SiSn (F-43m) / DFT-PBEsol / computed electronic band gap: 0.48 eV
KLiTa2O6 (R32), at 1.5 GPa / HSE06@PBE / computed electronic band gap: 4.42 eV
cadmium selenide (CdSe), 2D sheet / hybrid DFT (HSE06) / computed electronic band gap: 1.18 eV
yttrium bromide (YBr₃) (C2/m, monoclinic) / DFT (LDA) / computed electronic band gap: 3.30 eV
Al₃PAs₂ (I4̄m2, tetragonal) / GW (G₀W₀@PBEsol) / computed electronic band gap: 2.09 eV
TaWS₂Se₂ (P3m1, trigonal), -0.75% (0001) biaxial strain / r2SCAN+rVV10 / computed electronic band gap: 0.00 eV
PbTiO₂S (Pmm2, orthorhombic), at a pressure of 3 GPa / DFT-PBE / computed electronic band gap: 0.92 eV
Cd2SSe (P-4m2), P-4m2 order with 33% unlike pairs / DFT-PBEsol / computed electronic band gap: 0.64 eV